According to r²SCAN, an O atom (bonded to 3 Ga; 3.58 Å from the defect) at an O vacancy holding one H (charge -1; as H on metal; the missing O was bonded to 3 Ga; nearest metals Ga at 1.8 Å, Ga at 1.8 Å, Ga at 2.0 Å, Ga at 3.3 Å and Ga at 3.6 Å) in amorphous In-Ga oxide (In:Ga = 1:5) (remark: such values missed their lab check; a learned potential made the glass; metals trap two of the electrons, and in HSE06 such forms are almost never as stable as charge +1) has a NQCC C_Q for ¹⁷O of 6.97 MHz and an EFG asymmetry parameter η of 0.43.
According to transition-state theory on r²SCAN+rVV10, the reaction Si-Si + HCl → Si-Cl + H-Si of one molecule with one Si-Si bond in Si40O70 model of amorphous SiOₓ with x = 1.75 (reaction at one typical bond 2.38 Å long, with 3 O and 1 Si around the attacked silicon and 3 O and 1 Si around the outgoing one, whose remaining bonds lie 107°, 108° and 118° from the reacting bond) (remark: not checked against measurements; the glass is a bond-switching model; other bonds change too; no tunnelling or back reaction) has a log₁₀(k0/s⁻¹) at 25 °C, with the zero-point term absorbed into the prefactor k0 of 12.9, a log10 rate coefficient (s⁻¹, molecule already at the bond, 400 °C) of 0.8, a log10 of the number of reactions per bond per second at 400 °C when equilibrated with the gas at 1 bar of -5.8, a log₁₀(k0/s⁻¹) at 400 °C, with the zero-point term absorbed into the prefactor k0 of 12.4, a log10 rate coefficient (s⁻¹, molecule already at the bond, 900 °C) of 5.6 and a log10 of the number of reactions per bond per second at 900 °C when equilibrated with the gas at 1 bar of -0.9.
At the r²SCAN ΔSCF on r²SCAN+rVV10 geometries level, a surface Mo atom (bonded to 10 Mo, and to W of the adsorbate; level with the adsorbate-free surface's top heavy atom) beside intact adsorbed W(NtBu)2(NMe2)2 on bare Mo(110) (coverage 0.65 per nm²) (remark: its lab check passed, but had no case like this; partly dissociated, with a bond stretched by over 18%; at best metastable, as a reacted form is lower) shows a Mo 3d5/2 binding energy (referenced to the Fermi level, calibrated to one measured line) of 227.64 eV, a Mo 3d5/2 binding energy shift relative to the substrate peak of -0.25 eV, an initial-state term of ΔEB(Mo 3d5/2) relative to the substrate line of -0.24 eV and a final-state contribution to the Mo 3d5/2 core-level shift relative to the substrate peak of -0.01 eV.
According to r²SCAN, CdTe (cadmium telluride) (space group F-43m, cubic) (compressive loading in the [100] direction, uniaxial stress state) has a change in volume when compressed to 24% strain of -7.5 %, a change in volume when compressed to 26% strain of -8.5 % and a change in volume when compressed to 28% strain of -9.7 %.